Computed values

HSE06 run on wurtzite GaN (P63mc), Mn on Ga's site next to a vacancy of N, charge +1, spin 2, about Cs symmetry, nucleus: Ga with 4 N at 1.93 to 1.98 Å, 3.12 Å from the atom with the most spin, mean of 2 alike finished: quadrupole coupling eQVzz/h of ⁶⁹Ga = 12.3 MHz, field-gradient asymmetry η = 0.43, net spin on the atom (in its Voronoi cell) = 0.002 electrons, net s spin on the atom (in its PAW sphere) = 0.002 electrons